surface-fluorinated rutile-type SnO2(110) with an areal F density of 9.3 nm⁻², reaction Sn* + 4 F* + 3 Si(CH3)3(OCH3)(g) → Sn vacancy + SnF(OCH3)3(g) + 3 SiF(CH3)3(g) at a top Sn atom (originally bonded to 5 O and 1 F), 1.29 nm² supercell by RPBE//r²SCAN+rVV10 (remark: r2SCAN+rVV10 missed its lab check on which materials etch; sensitive to the slab's thickness; the last uptake includes an O atom's return to its site) → overall ΔE per removed atom 1.81 eV
bulk crystalline CoF2 (space group P42/mnm), etch reaction CoF2(s) + 2 CH4(g) → Co(CH3)2(g) + 2 HF(g) by rev-vdW-DF2//r²SCAN+rVV10 (remark: only r2SCAN+rVV10 has a lab check's verdict) → overall ΔE per removed atom 5.26 eV
bulk GaF3 (space group R-3c), etch reaction GaF3(s) + NH3(g) → GaF2(NH2)(g) + HF(g) by ωB97M-V//r²SCAN+rVV10 (remark: only r2SCAN+rVV10 has a lab check's verdict) → overall ΔE per removed atom 2.97 eV
LaCl3 (10-10), reaction La* + 3 Cl* + Htfac(g) → La vacancy + LaCl2(tfac)(g) + HCl(g) (tfac = trifluoroacetylacetonate) at a top La atom (originally bonded to 8 Cl), 1.96 nm² supercell by rev-vdW-DF2//r²SCAN+rVV10 (remark: r2SCAN+rVV10 missed its lab check on which materials etch) → overall ΔE per removed atom 3.97 eV
bulk crystalline SrF2 (space group Fm-3m), etch reaction SrF2(s) + 2 PEt3(g) → SrF2(PEt3)2(g) by RPBE//r²SCAN+rVV10 (remark: only r2SCAN+rVV10 has a lab check's verdict) → overall ΔE per removed atom 2.48 eV
LiF (100), reaction Li* + F* + 2 CH3CN(g) → Li vacancy + LiF(CH3CN)2(g) at a top Li atom (originally bonded to 5 F), 1.18 nm² supercell by HSE06-D3(BJ)//r²SCAN+rVV10 (remark: not checked against measurements) → overall ΔE per removed atom 2.72 eV
YF3(010) with one added YF3 unit, reaction Y* + 3 F* + 3 SiCl4(g) → YCl3(g) + 3 SiFCl3(g) at the added Y atom (originally bonded to 6 F), 1.66 nm² cell by RPBE//r²SCAN+rVV10 (remark: r2SCAN+rVV10 missed its lab check on which materials etch) → overall ΔE per removed atom 0.80 eV
ZnF2 (110), reaction Zn* + 2 F* + CH3COOH(g) → Zn vacancy + ZnF(CH3COO)(g) + HF(g) at a top Zn atom (originally bonded to 5 F), 1.65 nm² supercell by RPBE//r²SCAN+rVV10 (remark: r2SCAN+rVV10 missed its lab check on which materials etch) → overall ΔE per removed atom 1.78 eV